r2SCAN+DMFT at 600 K run on CuNi6O8 (Fm-3m), double counting: following, bands: r2scan, kelvin: 600 finished: relative change in ρ at one-tenth of the assumed scattering rate = 7 %, paramagnetic DMFT electronic thermal conductivity at 600 K = 2.4 W m⁻¹ K⁻¹
r2SCAN+DMFT at 600 K with a fixed double counting run on Th2Mn6NiPtP24 (R-3), double counting: fixed, bands: r2scan, kelvin: 600 finished: relative change in ρ at one-tenth of the assumed scattering rate = 54 %
r2SCAN+DMFT at 600 K run on monoclinic sodium nickel oxide (NaNi4O5) (C2/m), double counting: following, bands: r2scan, kelvin: 600 finished: relative change in ρ at one-tenth of the assumed scattering rate = 8 %, paramagnetic DMFT electronic thermal conductivity at 600 K = 2.1 W m⁻¹ K⁻¹
r2SCAN+DMFT at 600 K with no U on the anions and a fixed double counting run on tetragonal Mn4AsTe2 (I4/mmm), double counting: fixed, bands: r2scan, kelvin: 600 finished: relative change in ρ at one-tenth of the assumed scattering rate = 0.00 %, paramagnetic-state power factor at 600 K from dynamical mean-field theory = 0.9 μW/(cm K²), paramagnetic DMFT electronic thermal conductivity at 600 K = 1.5 W m⁻¹ K⁻¹
r2SCAN+DMFT at 600 K with a fixed double counting run on orthorhombic iron arsenide (Fe3As) (Cmcm), double counting: fixed, bands: r2scan, kelvin: 600 finished: relative change in ρ at one-tenth of the assumed scattering rate = 3 %, paramagnetic-state power factor at 600 K from dynamical mean-field theory = 0.3 μW/(cm K²), paramagnetic DMFT electronic thermal conductivity at 600 K = 9.8 W m⁻¹ K⁻¹
r2SCAN+DMFT at 600 K with a fixed double counting run on tetragonal manganese copper arsenide (Mn3Cu2As3) (I4/mmm), double counting: fixed, bands: r2scan, kelvin: 600 finished: relative change in ρ at one-tenth of the assumed scattering rate = 5 %, paramagnetic-state power factor at 600 K from dynamical mean-field theory = 0.1 μW/(cm K²), paramagnetic DMFT electronic thermal conductivity at 600 K = 7.1 W m⁻¹ K⁻¹
r2SCAN+DMFT at 600 K with a fixed double counting run on LaFeC (P42/mmc), double counting: fixed, bands: r2scan, kelvin: 600 finished: relative change in ρ at one-tenth of the assumed scattering rate = 13 %, paramagnetic-state power factor at 600 K from dynamical mean-field theory = 0.0 μW/(cm K²), paramagnetic DMFT electronic thermal conductivity at 600 K = 6.0 W m⁻¹ K⁻¹
r2SCAN+DMFT at 600 K with a fixed double counting run on tetragonal manganese gallium sulfide (Mn4GaS5) (I4/m), double counting: fixed, bands: r2scan, kelvin: 600 finished: relative change in ρ at one-tenth of the assumed scattering rate = 30 %, paramagnetic-state power factor at 600 K from dynamical mean-field theory = 0.0 μW/(cm K²), paramagnetic DMFT electronic thermal conductivity at 600 K = 3.5 W m⁻¹ K⁻¹
r2SCAN+DMFT at 600 K with a fixed double counting run on monoclinic iron aluminum boride (Fe3Al2B2) (P2/m), double counting: fixed, bands: r2scan, kelvin: 600 finished: relative change in ρ at one-tenth of the assumed scattering rate = 31 %, paramagnetic DMFT electronic thermal conductivity at 600 K = 6.3 W m⁻¹ K⁻¹
r2SCAN+DMFT at 600 K run on tetragonal BaTiHO2 (P4/mmm), double counting: following, bands: r2scan, kelvin: 600 finished: relative change in ρ at one-tenth of the assumed scattering rate = 40 %, paramagnetic DMFT electronic thermal conductivity at 600 K = 6.1 W m⁻¹ K⁻¹
r2SCAN+DMFT at 600 K with a fixed double counting run on ScCo2Sn (Fm-3m), double counting: fixed, bands: r2scan, kelvin: 600 finished: relative change in ρ at one-tenth of the assumed scattering rate = 52 %
r2SCAN+DMFT at 600 K with J = 0.93 eV and a fixed double counting run on trigonal intermetallic MnNi2Al3 (P-3m1), j: 0.93, double counting: fixed, bands: r2scan, kelvin: 600 finished: relative change in ρ at one-tenth of the assumed scattering rate = 5 %, paramagnetic-state power factor at 600 K from dynamical mean-field theory = 0.9 μW/(cm K²), paramagnetic DMFT electronic thermal conductivity at 600 K = 10.1 W m⁻¹ K⁻¹
r2SCAN+DMFT at 600 K with a fixed double counting run on Fe3PdAs8 (P2/m) finished: relative change in ρ at one-tenth of the assumed scattering rate = 58 %
r2SCAN+DMFT at 600 K run on rhombohedral tin vanadium oxide (SnVO2) (R-3m) finished: relative change in ρ at one-tenth of the assumed scattering rate = 82 %
r2SCAN+DMFT at 600 K with J = 0.5 eV and a fixed double counting run on tetragonal intermetallic CoPt8 (I4/mmm), j: 0.5, double counting: fixed, bands: r2scan, kelvin: 600 finished: relative change in ρ at one-tenth of the assumed scattering rate = 59 %
r2SCAN+DMFT at 600 K run on monoclinic magnesium iridium technetium oxide (Mg2IrTcO6) (P2_1/c), double counting: following, bands: r2scan, kelvin: 600 finished: relative change in ρ at one-tenth of the assumed scattering rate = 25 %, paramagnetic-state power factor at 600 K from dynamical mean-field theory = 3.2 μW/(cm K²), paramagnetic DMFT electronic thermal conductivity at 600 K = 3.0 W m⁻¹ K⁻¹
r2SCAN+DMFT at 600 K with a fixed double counting run on orthorhombic intermetallic Fe5Ga (Cmmm) finished: relative change in ρ at one-tenth of the assumed scattering rate = 7 %, paramagnetic-state power factor at 600 K from dynamical mean-field theory = 0.3 μW/(cm K²), paramagnetic DMFT electronic thermal conductivity at 600 K = 12.6 W m⁻¹ K⁻¹
r2SCAN+DMFT at 600 K with a fixed double counting run on tetragonal terbium iron antimonide (Tb5Fe12Sb7) (P4/mmm), double counting: fixed, bands: r2scan, kelvin: 600 finished: relative change in ρ at one-tenth of the assumed scattering rate = 16 %, paramagnetic-state power factor at 600 K from dynamical mean-field theory = 0.3 μW/(cm K²), paramagnetic DMFT electronic thermal conductivity at 600 K = 6.0 W m⁻¹ K⁻¹
r2SCAN+DMFT at 600 K with a fixed double counting run on rhombohedral titanium manganese silicide (TiMn20Si7) (R-3), double counting: fixed, bands: r2scan, kelvin: 600 finished: relative change in ρ at one-tenth of the assumed scattering rate = 54 %
r2SCAN+DMFT at 600 K with a fixed double counting run on rhombohedral Ta5Fe6GeSb4 (R3m) finished: relative change in ρ at one-tenth of the assumed scattering rate = 3 %, paramagnetic DMFT electronic thermal conductivity at 600 K = 0.2 W m⁻¹ K⁻¹
r2SCAN+DMFT at 600 K with a fixed double counting run on rhombohedral intermetallic Nb2Co3Sn2 (R3m), double counting: fixed, bands: r2scan, kelvin: 600 finished: relative change in ρ at one-tenth of the assumed scattering rate = 36 %, paramagnetic DMFT electronic thermal conductivity at 600 K = 4.4 W m⁻¹ K⁻¹
PBEsol+DMFT at 600 K with a fixed double counting run on V2Fe4GeSi (R-3m), double counting: fixed, bands: pbesol, kelvin: 600 finished: relative change in ρ at one-tenth of the assumed scattering rate = 46 %
r2SCAN+DMFT at 600 K run on tetragonal KBa3Ti4H4O8 (P4/mmm), double counting: following, bands: r2scan, kelvin: 600 finished: relative change in ρ at one-tenth of the assumed scattering rate = 41 %, paramagnetic DMFT electronic thermal conductivity at 600 K = 4.8 W m⁻¹ K⁻¹
r2SCAN+DMFT at 600 K with a fixed double counting run on hexagonal intermetallic YMnGa (P-62m) finished: relative change in ρ at one-tenth of the assumed scattering rate = 3 %, paramagnetic-state power factor at 600 K from dynamical mean-field theory = 0.2 μW/(cm K²), paramagnetic DMFT electronic thermal conductivity at 600 K = 6.1 W m⁻¹ K⁻¹
r2SCAN+DMFT at 600 K with a fixed double counting run on tetragonal Na4Ca4Mn8Sn3Sb5 (P4mm) finished: relative change in ρ at one-tenth of the assumed scattering rate = 6 %, paramagnetic-state power factor at 600 K from dynamical mean-field theory = 0.7 μW/(cm K²), paramagnetic DMFT electronic thermal conductivity at 600 K = 1.4 W m⁻¹ K⁻¹
r2SCAN+DMFT at 600 K run on rhombohedral nickel oxide (Ni13O14) (R-3), double counting: following, bands: r2scan, kelvin: 600 finished: relative change in ρ at one-tenth of the assumed scattering rate = 8 %, paramagnetic-state power factor at 600 K from dynamical mean-field theory = 9.3 μW/(cm K²), paramagnetic DMFT electronic thermal conductivity at 600 K = 2.4 W m⁻¹ K⁻¹
r2SCAN+DMFT at 600 K with a fixed double counting run on Fe2ZnAl3 (C2), double counting: fixed, bands: r2scan, kelvin: 600 finished: relative change in ρ at one-tenth of the assumed scattering rate = 34 %, paramagnetic-state power factor at 600 K from dynamical mean-field theory = 1.6 μW/(cm K²), paramagnetic DMFT electronic thermal conductivity at 600 K = 11.0 W m⁻¹ K⁻¹
r2SCAN+DMFT at 600 K with a fixed double counting run on Mn6Fe7 (R-3m) finished: relative change in ρ at one-tenth of the assumed scattering rate = 4 %, paramagnetic-state power factor at 600 K from dynamical mean-field theory = 0.4 μW/(cm K²), paramagnetic DMFT electronic thermal conductivity at 600 K = 12.6 W m⁻¹ K⁻¹
r2SCAN+DMFT at 600 K with J = 0.2 eV and a fixed double counting run on Nb4Fe5Sb4 (P-43m), j: 0.2, double counting: fixed, bands: r2scan, kelvin: 600 finished: relative change in ρ at one-tenth of the assumed scattering rate = 75 %
r2SCAN+DMFT at 600 K with a fixed double counting run on hexagonal intermetallic Hf2Fe3Co (P6_3/mmc), double counting: fixed, bands: r2scan, kelvin: 600 finished: relative change in ρ at one-tenth of the assumed scattering rate = 21 %, paramagnetic DMFT electronic thermal conductivity at 600 K = 12.9 W m⁻¹ K⁻¹
r2SCAN+DMFT at 600 K with a fixed double counting run on Fe3Co2NiSi2 (P-4m2), double counting: fixed, bands: r2scan, kelvin: 600 finished: relative change in ρ at one-tenth of the assumed scattering rate = 4 %, paramagnetic-state power factor at 600 K from dynamical mean-field theory = 5.5 μW/(cm K²), paramagnetic DMFT electronic thermal conductivity at 600 K = 9.7 W m⁻¹ K⁻¹
r2SCAN+DMFT at 600 K with a fixed double counting run on tetragonal intermetallic Co5Ga8 (I4_1/a), double counting: fixed, bands: r2scan, kelvin: 600 finished: relative change in ρ at one-tenth of the assumed scattering rate = 84 %